Calculated properties

bare β-Si3N4 (0001) surface, Si atom (in H2ISi; bonded to 2 H and I, and to N of the surface) of reacted SiH2I2 (split into H2ISi (on N and Si) and I (on Si)), surface concentration Γ = 0.67 nm⁻² / PBEsol ΔSCF on r2SCAN+rVV10 geometries (remark: its lab check passed, but had no case like this; the surface is metastable, as it has a lower form; other products may be lower) / core-level Si 2p3/2 binding energy (from the vacuum level of the adsorbate-free surface, calibrated to one measured line): 107.18 eV / core-level Si 2p3/2 binding-energy shift (relative to the substrate's own line): 0.45 eV
dimerized Si(100) (2×1) with a monolayer of H, one on each dimer atom, surface Si atom (bonded to H and 2 Si, and to O of the adsorbate; 0.1 Å above the adsorbate-free surface's top heavy atom) beside intact adsorbed OH, surface concentration Γ = 0.85 nm⁻² / r2SCAN ΔSCF on r2SCAN+rVV10 geometries (remark: its lab check passed, but had no case like this; a bond of the surface opens) / core-level Si 2p3/2 binding energy (from the vacuum level of the adsorbate-free surface, calibrated to one measured line): 104.94 eV / core-level Si 2p3/2 binding-energy shift (relative to the substrate's own line): 1.10 eV / initial-state part of the Si 2p3/2 shift (relative to the substrate's own line): 0.46 eV / final-state (screening) part of the Si 2p3/2 shift (relative to the substrate's own line): 0.64 eV
α-cristobalite-type SiO2(101) with a surface chlorine concentration of 4.9 × 10¹⁸ atoms m⁻², surface Si atom (bonded to 3 O, and to C of the adsorbate; 2.3 Å below the adsorbate-free surface's top heavy atom) beside reacted GaMe3 (split into C2H6ClGa (with Cl from the slab, with no bond to the surface) and CH3 (on Si)), surface concentration Γ = 0.61 nm⁻² / r2SCAN ΔSCF on r2SCAN+rVV10 geometries (remark: its lab check passed, but had no case like this; other products may be lower) / core-level Si 2p3/2 binding energy (from the vacuum level of the adsorbate-free surface, calibrated to one measured line): 108.17 eV / core-level Si 2p3/2 binding-energy shift (relative to the substrate's own line): -0.87 eV / initial-state part of the Si 2p3/2 shift (relative to the substrate's own line): -0.79 eV / final-state (screening) part of the Si 2p3/2 shift (relative to the substrate's own line): -0.08 eV